First-principles data

[rev-vdW-DF2] Mo(NtBu)2(NMe2)2 adsorbed on bare Ru(0001), undissociated, 0.63 molecules/nm² (remark: partly dissociated, with a bond stretched by over 18%): shortest adsorbate–surface Mo–Ru distance = 2.34 angstrom
[a collision-limit estimate on r2SCAN-D4//PBE0-D3(BJ)] gas-phase reaction [Cu(triaz)]2 → 2 Cu(triaz), triaz: 1,3-diisopropyltriazenido (remark: not checked against measurements; the functionals disagree widely): log10(k∞,max/s⁻¹) at 200 °C = -29.8, log10(k∞,max/s⁻¹) at 300 °C = -20.9, log10(k∞,max/s⁻¹) at 400 °C = -14.6